First-principles data

Q: What does ωB97M-V//ωB97X-D3(BJ) give for gaseous Cr(CO)5(N2) (name: pentacarbonyl(dinitrogen)chromium)?
A: The Cr(3d) character of the hole left by vertical ionisation is 70 %, the O(2p) character of the hole left by vertical ionisation is 15 %, the C(2p) character of the hole left by vertical ionisation is 9 %, the N(2p) character of the hole left by vertical ionisation is 4 % and the RMS radius of the vertically ionized orbital is 1.7 Å.

Task: estimate the ωB97M-V//ωB97X-D3(BJ) result for gaseous Cr(C6H6)(CO)2 (name: (benzene)dicarbonylchromium) (remark: a ground state's spin is unsure).
Answer: Cr(3d) character of the hole left by vertical ionisation 56 %, C(2p) character of the hole left by vertical ionisation 38 %, O(2p) character of the hole left by vertical ionisation 5 % and RMS radius of the vertically ionized orbital 1.8 Å